First-principles data

LuCuW2O8 (lutetium copper tungsten oxide) [P2/c, No. 13] | r2SCAN+rVV10 | shear elastic modulus 44 GPa | Young modulus 118 GPa
(010)-oriented calcium gallium sulfide surface [P2_1/c, No. 14] | r²SCAN | specific surface energy 0.6 J m-2
indium(III) nitride | r²SCAN | ΔEf -0.1 eV per atom [observed: formation enthalpy -4.8 kcal/mol, or -0.104 eV/atom (298 K)]
(111)-oriented thortveitite-type scandium digermanate surface | r²SCAN | specific surface energy 1.1 J m-2